r2SCAN meta-GGA run on Ru at the coincidence interface of Rh(111) with N-terminated wurtzite AlN(000-1), most stable site, one solute atom per 0.75 nm², matched at 4:3 surface cells, rotated by 30°, AlN strained by -0.1% and -0.1% (remark: an idealized interface, with no sites tried inside the AlN) finished: shortest Ru-Rh distance from the solute = 2.60 angstrom, Ru solute charge from Bader analysis = 0.27 e, atomic magnetic moment of the Ru solute, Hirshfeld partitioning = 0.00 μ_B, Voronoi volume of the Ru solute = 13.4 Å3